First-principles data

InAl3P2SbAs in Amm2, at 4.5 GPa by HISS+SOC → theoretical electronic band gap 0.54 eV
Sr$_4$PBiO in I4mm, no. 107 by PBEsol (remark: without LO-TO splitting) → highest phonon wavenumber at q = 0 (without LO–TO splitting) 317 cm⁻¹
Ga$_3$AlPBi$_3$ in Amm2, no. 38 by HSE06 → cell volume per atom 28.9 Å3/atom
Ag$_2$HgSnSe$_2$Te$_2$ in Fmm2, no. 42 by PET-OMAD-S (machine-learned potential) (remark: without LO-TO splitting) → highest phonon wavenumber at q = 0 (without LO–TO splitting) 200 cm⁻¹
Ru$_2$NiAl$_3$ in P$\bar{3}$m1, no. 164, under 5 GPa pressure by r2SCAN → relative volume change -2.271 %
ilmenite-type ZnSnO3 in R-3, -1.5% biaxial strain in the (0001) plane by PBEsol → static relative permittivity 14.0
ZrRuCoP$_2$ in I$\bar{4}$m2, no. 119 by PBEsol → electronic DOS in a window of about ±0.2 eV centered on the Fermi energy 0.421 states/eV per atom, VRH shear modulus G 99.58 GPa, E$_{VRH}$ 260.4 GPa, elastic tensor component C$_{11}$ 360.9 GPa, elastic tensor component C$_{12}$ 150.0 GPa, elastic tensor component C$_{13}$ 159.2 GPa
Hf2Nb2N3 in I4/mmm by r2SCAN+rVV10 → electronic DOS in a window of about ±0.2 eV centered on the Fermi energy 0.412 states/eV per atom
MnP-type WP in Pnma, +1.5% biaxial strain in the (001) plane by PBEsol → electronic DOS in a window of about ±0.2 eV centered on the Fermi energy 0.405 states/eV per atom, ΔE vs. the undeformed cell 6.460 meV per atom, ⟨σ$_∥$⟩ (tension positive) 4.679 GPa
CV$_2$ in P$\bar{3}$m1, no. 164, +5.4% [0001]/[1$\bar{1}$00] shear strain by PBEsol → electronic DOS in a window of about ±0.2 eV centered on the Fermi energy 0.546 states/eV per atom, average Fermi velocity 2.735 10⁵ m/s, ΔE vs. the undeformed cell 0.742 meV per atom, τ 0.062 GPa
InAl$_3$NSb$_3$ in R3m, no. 160 by HSE06 → electronic DOS in a window of about ±0.2 eV centered on the Fermi energy 0.077 states/eV per atom
Sc4GaAl3N8 in R3m by r2SCAN → lowest zone-centre optic mode frequency (negative when imaginary) 82.79 cm⁻¹, directionally averaged lattice thermal conductivity κ$_L$ at 300 K 8.877 W/(m K), 300 K lattice thermal conductivity (LTC) transverse to the c axis 9.294 W/(m K), lattice contribution to the c-axis thermal conductivity at 300 K 8.042 W/(m K), average κ$_L$ at 300 K (isotopically pure) 8.887 W/(m K)